Simulation summary

Formula, System, Functional, Result
α-GaN, "B-Be pair (B(Ga)–Beᵢ), defect charge 0, near-Cs geometry, strictly C1", r2SCAN meta-GGA, length of the shortest B–N bond at the defect center 1.434 Å; average distance between the defect Be atom and 2 neighboring N atoms 1.646 Å; total spin moment m_spin 0 μ_B
w-AlN, "B-Ca pair (B(Al)–Ca(Al)), Cs-symmetric defect, net charge -1", r2SCAN meta-GGA, length of the shortest B–N bond at the defect center 1.450 Å; total spin moment m_spin 0 μ_B